{"compound": "Li6AsO5I", "space_group": "F-43m", "method": "r²SCAN", "static relative permittivity": 7.9}
{"compound": "CsRbTe", "space_group": "P4/nmm", "system": "+1.5% biaxial strain in the (001) plane", "method": "PBEsol", "static relative permittivity": 6.3}
{"compound": "CaINSr", "space_group": "No. 164", "method": "PBEsol", "static relative permittivity": 15.6}
{"compound": "K2LiNaO4Zn2", "space_group": "No. 8", "method": "PBEsol", "static relative permittivity": 11.1}